Computed values

r²SCAN gives HfO₂ in C2/m, #12 a minimum nearest-neighbour distance for Hf of 1.908 angstrom.